Computed values

Al (001), 10.0 Å film by DFT-PBEsol => mean nearest-neighbour distance 2.838 Å, slab thickness d between the centres of the outermost atoms 8.204 Å, shortest interatomic distance 2.838 Å